Calculations on tetragonal Nb2Cr2CN [P4mm, No. 99] with GGA-PBEsol yield a density of states within about 0.2 eV of the Fermi level of 0.430 states/eV per atom, a Drude plasma energy (mean over directions) of 5.334 eV, a Drude plasma energy (in the basal plane) of 6.085 eV, a Drude plasma energy (along c) of 3.360 eV, a resistivity times mean free path, ρλ (mean over directions) of 10.03 10⁻¹⁶ Ω m² and a resistivity times mean free path, ρλ (in the basal plane) of 7.888 10⁻¹⁶ Ω m².